First-principles data

| Compound | Space group | System | Theory | Calculated smallest direct gap [eV] | observed |
|---|---|---|---|---|---|
| Bi1 Li2 Rb4 Sb1 | Amm2, No. 38 | +1.5% uniaxial strain along [001] | GW (G₀W₀@r²SCAN) | 1.542 | - |
| 3R-molybdenum(IV) selenide | R3m, No. 160 | - | vdW-DF2 | 1.133 | MoSe2 (2H, P63/mmc): smallest direct gap = 1.69 eV (single crystal, 77 K, A exciton series limit, E perpendicular to c, exciton absorption series) |
| marcasite-type iron diselenide | - | at 2 GPa | TPSSh | 1.895 | - |
| TeO3 | Pnna | - | WC | 1.554 | - |